With DFT-r2SCAN, we obtain for rhombohedral Ge<sub>7</sub>S<sub>5</sub>SeTe (#160) (remark: doubtful: it relaxed to a cell whose proportions differ from the given one's by over 8%) a bulk modulus of 31 GPa.
Calculations on HgGaI (P3m1) with rev-vdW-DF2 yield a bulk modulus of 15 GPa.
With vdW-DF-cx, we obtain for orthorhombic PtCa<sub>2</sub>O<sub>4</sub> (#55) a bulk modulus of 127 GPa.
With DFT (LDA), we obtain for Sn3BiSbSe6 (P312) a bulk modulus of 44 GPa.
With EAM (force field), we obtain for tetragonal CoPtNi<sub>2</sub> (#123) a bulk modulus of 204 GPa.
With PET-MAD-S 1.6 (machine-learned potential), we obtain for orthorhombic AlMo<sub>2</sub>Ti (#40) a bulk modulus of 176 GPa.
With DFT-PBEsol, we obtain for orthorhombic ordered Al<sub>0.25</sub>In<sub>0.25</sub>Ga<sub>0.5</sub>As<sub>0.75</sub>Sb<sub>0.25</sub> (#38) a bulk modulus of 60 GPa.
Calculations on Rb2NaRhBr6 (P-3m1) with PET-MAD-S 1.6 (machine-learned potential) yield a bulk modulus of 11 GPa.
With PET-MAD-S 1.6 (machine-learned potential), we obtain for NbTa2W3 (P4/mmm) a bulk modulus of 177 GPa.
With DFT-HSE06, we obtain for orthorhombic AlCuPtAg (#47) a bulk modulus of 150 GPa.
With DFT-PBEsol, we obtain for monoclinic ordered Sc<sub>0.25</sub>In<sub>0.25</sub>Al<sub>0.5</sub>N (#12) a bulk modulus of 223 GPa.
With DFT-PBEsol, we obtain for tetragonal Pd<sub>3</sub>Pt<sub>2</sub> (#139) a bulk modulus of 238 GPa.